First-principles data

Task: estimate the PBEsol result for the (010) surface of Mg2CdS3 [Fdd2] (18.1 Å film).
Answer: γ_surf 0.54 J/m^2

Q: What does SevenNet-l3i5 (machine-learned potential) give for the (110) surface of CoSn4 [I41/acd] (8.7 Å film)?
A: The γ_surf is 0.53 J/m^2.